| crystal | case | method | remark | C_Q (e²qQ/h) of ⁶⁷Zn [MHz] |
|---|---|---|---|---|
| low-density non-crystalline InGaZnO4 (mass density 5.24 g/cm³) | Zn atom (bonded to 4 O at 1.90 to 2.08 Å), defect-free, quenched sample 7 | HSE06 on r2SCAN geometries | such values missed their lab check; a learned potential made the glass; the sign means little, as η is near 1 | -20.7 |